{"formula": "WPt6Ag", "sg": "P4/mmm", "xc": "r2SCAN", "states at the Fermi level [per eV per atom]": 0.62}
{"formula": "Mo2 Ni6 P3", "sg": "Pmmn, #59", "xc": "r2SCAN", "permittivity at 633 nm (ε1)": 1.6, "permittivity at 633 nm (ε2)": 23}